According to r²SCAN with a full core hole, an O atom (neighbours Ga at 2.00 Å (which has 5 O), In at 2.11 Å (4 O), Zn at 2.14 Å (4 O), In at 2.26 Å (5 O); 2.76 Å from the defect) at an O vacancy (charge +2; the missing O was bonded to 2 In, 1 Ga and 1 Zn; nearest metals Ga at 2.0 Å, Zn at 2.0 Å, In at 2.2 Å, In at 2.7 Å and In at 2.8 Å) in low-density amorphous InGaZnO<sub>4</sub> (5.53 g/cm³) (smeared by 1 eV, energy axis anchored to the peak position measured for ZnO) (remark: such values missed their lab check; a learned potential made the glass) has an O K-edge XANES peak energy (peak 5 of 5) of 542.4 eV.